Task: estimate the HSE06 hybrid DFT result for Ti3Te4 (R-3) (-1% biaxial strain in the (0001) plane).
Answer: E(ε) − E(0) 0.593 meV per atom and average in-plane stress (tensile positive) -0.287 GPa

Q: What does r2SCAN meta-GGA give for BC8 elemental silicon (under uniaxial strain of -1.5% in the [110] direction)?
A: The E(ε) − E(0) is 2.250 meV per atom and the uniaxial stress (tension positive) is -2.683 GPa.

Task: estimate the r2SCAN meta-GGA result for K2Cd2STeSe (Cm) (+1.5% biaxial strain in the (001) plane, other dimensions held).
Answer: E(ε) − E(0) 1.577 meV per atom and average in-plane stress (tensile positive) 0.664 GPa

Q: What does PET-OMat-S (machine-learned potential) give for SrCu2O2 (I41/amd) (-1% biaxial strain in the (001) plane)?
A: The E(ε) − E(0) is 0.839 meV per atom and the average in-plane stress (tensile positive) is -0.905 GPa.

Task: estimate the PET-OMAD-S (machine-learned potential) result for epsilon-Ag3Sn (+4.5% [010]/[001] shear strain).
Answer: E(ε) − E(0) 2.213 meV per atom and tangential stress 0.980 GPa

Task: estimate the AM05 result for stannite CCdTS (I-42m, #121) (uniaxial [110] strain of +1%, laterally clamped).
Answer: E(ε) − E(0) 0.771 meV per atom and uniaxial stress (tension positive) 1.145 GPa

Task: estimate the EAM (force field) result for Co3PtNi2 (P2/m, #10) (under uniaxial strain of +1.5% in the [010] direction).
Answer: E(ε) − E(0) 1.206 meV per atom and uniaxial stress (tension positive) 2.204 GPa

Task: estimate the r2SCAN meta-GGA result for Cr4BC (I422) (+1.6% biaxial strain in the (001) plane, other dimensions held) (remark: doubtful).
Answer: E(ε) − E(0) 10.89 meV per atom

Task: estimate the rVV10 result for C10H8BrN3O2 (P2_1/m, #11) ((001) biaxial strain, ε = +1%).
Answer: E(ε) − E(0) 0.224 meV per atom and average in-plane stress (tensile positive) 0.314 GPa

Q: What does MACE-MPA-0 (machine-learned potential) give for Ru3Pd3Al5Sn (Cmm2, #35) ((001) biaxial strain, ε = -0.5%)?
A: The E(ε) − E(0) is 0.623 meV per atom and the average in-plane stress (tensile positive) is -1.371 GPa.

Task: estimate the PET-OMAD-S (machine-learned potential) result for Mg2Ag3Cd3 (P-6m2, #187) (under uniaxial strain of +1.6% in the [1-100] direction).
Answer: E(ε) − E(0) 1.116 meV per atom and uniaxial stress (tension positive) 1.159 GPa

Task: estimate the r2SCAN meta-GGA result for Hf4PtPd (P4/mmm) (+1.5% biaxial strain in the (001) plane, other dimensions held) (remark: doubtful).
Answer: E(ε) − E(0) 9.320 meV per atom

Q: What does DFT (PBEsol) give for Sr2NiAuAl4 (Amm2, #38) (under biaxial strain of -3% in the (001) plane, other dimensions fixed) (remark: doubtful)?
A: The E(ε) − E(0) is 22.32 meV per atom.

Q: What does PET-OMat-S+D3(BJ) (machine-learned potential) give for Ba4BiI5 (Immm, #71) (+2.25% [010]/[001] shear strain)?
A: The E(ε) − E(0) is 0.315 meV per atom and the tangential stress is 0.090 GPa.

Task: estimate the DFT (PBEsol) result for Ba3ZrTi2O9 (Pmm2, #25) ((010) biaxial strain, ε = +1%).
Answer: E(ε) − E(0) 1.915 meV per atom and average in-plane stress (tensile positive) 2.532 GPa

Q: What does PET-OMat-S (machine-learned potential) give for Pt4CoNi (P4/nmm) (+1.5% shear strain between [110] and [001])?
A: The E(ε) − E(0) is 0.969 meV per atom and the tangential stress is 1.461 GPa.

Q: What does DFT (PBEsol) give for β-germanium(IV) nitride ((11-20) biaxial strain, ε = +1%)?
A: The E(ε) − E(0) is 2.485 meV per atom and the average in-plane stress (tensile positive) is 3.336 GPa.

Task: estimate the r2SCAN+D3(BJ) result for ZrSnPtSe6 (P3m1, #156) ((0001) biaxial strain, ε = +3%).
Answer: E(ε) − E(0) 19.40 meV per atom and average in-plane stress (tensile positive) 4.082 GPa

Q: What does GFN1-xTB (tight binding) give for Pb7SSe5Te (R3m, #160) (under uniaxial strain of +3% in the [0001] direction)?
A: The E(ε) − E(0) is 2.237 meV per atom and the uniaxial stress (tension positive) is 0.931 GPa.

Q: What does DFT (PBEsol) give for MgZnSSe (R3m, #160) (under biaxial strain of +2% in the (10-10) plane, other dimensions fixed)?
A: The E(ε) − E(0) is 7.151 meV per atom and the average in-plane stress (tensile positive) is 2.575 GPa.

Task: estimate the SevenNet-l3i5 (machine-learned potential) result for Zr5TaRu8Ga2 (P2/m, #10) ((100) biaxial strain, ε = +1.6%).
Answer: E(ε) − E(0) 4.887 meV per atom and average in-plane stress (tensile positive) 3.173 GPa

Q: What does r2SCAN meta-GGA give for In3GaSb4 (I-42m, #121) (under uniaxial strain of +1% in the [110] direction)?
A: The E(ε) − E(0) is 0.638 meV per atom and the uniaxial stress (tension positive) is 0.600 GPa.

Task: estimate the DFT (PBEsol) result for MnGaGe (P4/nmm, #129) ((001) biaxial strain, ε = +3.6%).
Answer: E(ε) − E(0) 27.54 meV per atom and average in-plane stress (tensile positive) 7.635 GPa

Task: estimate the MACE-MPA-0 (machine-learned potential) result for Cd7ZnSeTe7 (R3m, #160) ((0001) biaxial strain, ε = +1%).
Answer: E(ε) − E(0) 1.414 meV per atom and average in-plane stress (tensile positive) 0.639 GPa